DFT results

Q: What does r²SCAN+rVV10 give for a surface O atom (bonded to 3 Al, and to Al of the adsorbate; level with the adsorbate-free surface's top heavy atom; one of 3 alike) beside reacted AlHMe2 (split into CH3Al (on O), H (on Al) and CH3 (on Al)) on clean α-Al₂O₃(0001) surface (adsorbate coverage of 0.73 per nm²) (remark: other products may be lower)?
A: The min. O-Al bond distance is 1.88 Å, the length of the longest oxygen–aluminum bond is 2.05 Å and the O–Al bond length to the adsorbate is 1.86 Å.